Simulation summary

crystal, system, method, remark, result
amorphous InGaZnO4 of low density (5.24 g/cm³), "O atom (bonded to 2 Ga and 1 Zn; 3.57 Å from the defect) at an O vacancy (charge 0; the missing O was bonded to 1 In and 2 Zn; nearest metals In at 1.7 Å, Zn at 1.7 Å, Zn at 2.9 Å, Ga at 3.1 Å and Ga at 3.3 Å)", LAK on r2SCAN geometries, such values missed their lab check; a learned potential made the glass, quadrupole coupling C_Q of ¹⁷O 5.58 MHz
amorphous indium gallium zinc oxide with an atomic ratio of In:Ga:Zn = 5:1:3, "O atom (bonded to 1 In, 1 Ga and 1 Zn; 3.04 Å from the defect) at an O vacancy holding one H (charge +1; as H on metal; the missing O was bonded to 2 In, 1 Ga and 1 Zn; nearest metals Ga at 2.0 Å, In at 2.3 Å, In at 2.5 Å, Zn at 2.5 Å and In at 3.4 Å)", LAK on r2SCAN geometries, "such values missed their lab check; a learned potential made the glass; the sign means little, as η is near 1", quadrupole coupling C_Q of ¹⁷O 5.28 MHz
amorphous In-Ga-Zn oxide (In:Ga:Zn = 2:1:1), "O atom (bonded to 2 In, 1 Ga and 1 Zn; 3.11 Å from the defect) at an O vacancy (charge +2; the missing O was bonded to 3 In and 1 Zn; nearest metals In at 2.1 Å, In at 2.4 Å, Zn at 2.5 Å, In at 2.8 Å and Zn at 3.1 Å)", HSE06 on r2SCAN geometries, "such values missed their lab check; a learned potential made the glass; includes a lasting rearrangement of the glass; the sign means little, as η is near 1", quadrupole coupling C_Q of ¹⁷O -2.30 MHz
amorphous In-Ga-Zn oxide (In:Ga:Zn = 1:3:6), "O atom (bonded to 1 In, 1 Ga and 1 Zn; to 1 In and 2 Zn without the defect; 2.78 Å from the defect) at an O vacancy holding one H (charge +1; as H on metal; the missing O was bonded to 1 In, 2 Ga and 1 Zn; nearest metals Ga at 1.8 Å, Zn at 1.9 Å, In at 2.6 Å, Ga at 2.9 Å and Ga at 3.3 Å)", LAK on r2SCAN geometries, such values missed their lab check; a learned potential made the glass; includes a lasting rearrangement of the glass, quadrupole coupling C_Q of ¹⁷O 5.09 MHz
amorphous indium gallium zinc oxide with an atomic ratio of In:Ga:Zn = 1:3:2, "O atom (bonded to 2 Ga and 2 Zn; 3.04 Å from the defect) at an O vacancy holding one H (charge -1; as H on metal; the missing O was bonded to 1 In, 1 Ga and 2 Zn; nearest metals Ga at 1.5 Å, Zn at 1.9 Å, Zn at 2.6 Å, In at 2.7 Å and Ga at 3.6 Å)", LAK on r2SCAN geometries, "such values missed their lab check; a learned potential made the glass; it may ionize in a larger cell; metals trap two of the electrons, and in HSE06 such forms are almost never as stable as charge +1", quadrupole coupling C_Q of ¹⁷O -1.86 MHz
amorphous indium gallium zinc oxide with an atomic ratio of In:Ga:Zn = 3:1:2, "O atom (bonded to 1 In and 2 Zn; 3.65 Å from the defect) at an O vacancy holding one H (charge +1; as H on metal; the missing O was bonded to 1 In, 1 Ga and 2 Zn; nearest metals Ga at 1.7 Å, In at 2.2 Å, Zn at 2.9 Å, Zn at 3.0 Å and Zn at 3.0 Å)", r²SCAN, such values missed their lab check; a learned potential made the glass; includes a lasting rearrangement of the glass, quadrupole coupling C_Q of ¹⁷O 2.46 MHz; field-gradient asymmetry η 0.07
amorphous indium gallium zinc oxide with an atomic ratio of In:Ga:Zn = 4:1:1, "O atom (bonded to 3 In; 3.92 Å from the defect) at interstitial H (charge +1; as a hydroxyl; nearest metals Ga at 2.5 Å, In at 2.5 Å, In at 2.5 Å, Zn at 2.7 Å and In at 3.3 Å)", LAK on r2SCAN geometries, such values missed their lab check; a learned potential made the glass, quadrupole coupling C_Q of ¹⁷O 4.70 MHz
amorphous indium gallium zinc oxide with an atomic ratio of In:Ga:Zn = 5:1:6, "O atom (bonded to 1 Ga and 3 Zn at 1.83 to 2.15 Å), non-defective cell, melt-quench realization 3", HSE06 on r2SCAN geometries, such values missed their lab check; a learned potential made the glass, quadrupole coupling C_Q of ¹⁷O -2.70 MHz
amorphous indium gallium zinc oxide with an atomic ratio of In:Ga:Zn = 2:2:1, "O atom (bonded to 2 Ga and 1 Zn at 1.82 to 1.97 Å), non-defective cell, melt-quench realization 2", HSE06 on r2SCAN geometries, such values missed their lab check; a learned potential made the glass, quadrupole coupling C_Q of ¹⁷O 5.42 MHz
amorphous indium gallium zinc oxide with an atomic ratio of In:Ga:Zn = 3:1:1, "O atom (neighbours Zn at 1.85 Å (which has 4 O), In at 2.09 Å (5 O), In at 2.19 Å (4 O), Zn at 2.42 Å (4 O); 2.55 Å from the defect) at an O vacancy holding one H (charge +1; as H on metal; the missing O was bonded to 2 In and 1 Zn; nearest metals In at 1.9 Å, In at 2.2 Å, Zn at 3.0 Å, Ga at 3.2 Å and In at 3.7 Å)", HSE06 on r2SCAN geometries, such values missed their lab check; a learned potential made the glass; includes a lasting rearrangement of the glass, quadrupole coupling C_Q of ¹⁷O 4.24 MHz; field-gradient asymmetry η 0.76
amorphous In-Ga oxide (In:Ga = 1:1), "O atom (neighbours Ga at 1.84 Å (which has 4 O), Ga at 2.01 Å (5 O), In at 2.08 Å (6 O); 2.77 Å from the defect) at an O vacancy (charge +2; the missing O was bonded to 2 In and 1 Ga; nearest metals In at 2.1 Å, In at 2.4 Å, Ga at 2.6 Å, Ga at 3.6 Å and In at 3.7 Å)", LAK on r2SCAN geometries, such values missed their lab check; a learned potential made the glass; includes a lasting rearrangement of the glass, quadrupole coupling C_Q of ¹⁷O -2.73 MHz; field-gradient asymmetry η 0.60
am-Ga2O3, "O atom (bonded to 3 Ga; 2.64 Å from the defect) at an O vacancy holding one H (charge +1; as H on metal; the missing O was bonded to 3 Ga; nearest metals Ga at 1.7 Å, Ga at 2.5 Å, Ga at 2.6 Å, Ga at 3.6 Å and Ga at 3.6 Å)", r²SCAN, such values missed their lab check; a learned potential made the glass; includes a lasting rearrangement of the glass, quadrupole coupling C_Q of ¹⁷O 6.34 MHz; field-gradient asymmetry η 0.18
amorphous In-Zn oxide (In:Zn = 1:1), "O atom (bonded to 1 In and 3 Zn; 2.71 Å from the defect) at an O vacancy (charge +2; the missing O was bonded to 3 In; nearest metals In at 1.9 Å, In at 2.1 Å, In at 2.6 Å, Zn at 2.9 Å and Zn at 3.3 Å)", r²SCAN, such values missed their lab check; a learned potential made the glass, quadrupole coupling C_Q of ¹⁷O -2.08 MHz; field-gradient asymmetry η 0.47
amorphous InGaO_x (In/Ga = 1/2), "O atom (bonded to 2 In and 1 Ga; 3.60 Å from the defect) at an O vacancy (charge 0; the missing O was bonded to 2 In and 2 Ga; nearest metals Ga at 1.5 Å, In at 1.9 Å, In at 2.3 Å, Ga at 2.5 Å and Ga at 3.4 Å)", LAK on r2SCAN geometries, such values missed their lab check; a learned potential made the glass, quadrupole coupling C_Q of ¹⁷O 3.65 MHz
amorphous indium gallium zinc oxide with an atomic ratio of In:Ga:Zn = 4:2:3, "O atom (bonded to 3 In and 1 Zn; 2.64 Å from the defect) at an O vacancy holding one H (charge -1; as H on metal; the missing O was bonded to 3 In; nearest metals In at 1.7 Å, In at 2.1 Å, In at 2.3 Å, Ga at 3.0 Å and Zn at 3.1 Å)", r²SCAN, "such values missed their lab check; a learned potential made the glass; it may ionize in a larger cell; metals trap two of the electrons, and in HSE06 such forms are almost never as stable as charge +1", quadrupole coupling C_Q of ¹⁷O -2.03 MHz; field-gradient asymmetry η 0.79
amorphous GaZnO_x (Ga/Zn = 1/1), "O atom (neighbours Ga at 1.86 Å (which has 4 O), Ga at 1.94 Å (3 O), Zn at 1.94 Å (4 O); 3.08 Å from the defect) at an O vacancy (charge 0; the missing O was bonded to 1 Ga and 2 Zn; nearest metals Ga at 1.4 Å, Zn at 1.6 Å, Zn at 2.2 Å, Ga at 3.1 Å and Ga at 3.5 Å)", HSE06 on r2SCAN geometries, such values missed their lab check; a learned potential made the glass, quadrupole coupling C_Q of ¹⁷O 4.08 MHz; field-gradient asymmetry η 0.73
am-In2O3, "O atom (bonded to 4 In at 2.11 to 2.37 Å) (the lower in coupling of 2 such), non-defective cell, melt-quench realization 1", HSE06 on r2SCAN geometries, such values missed their lab check; a learned potential made the glass, quadrupole coupling C_Q of ¹⁷O -3.13 MHz